Calculated properties

r²SCAN predicts that tetragonal HfZr4Zn (P4/mmm, no. 123) has a resistivity times mean free path, ρλ (along c) of 19.62 10⁻¹⁶ Ω m².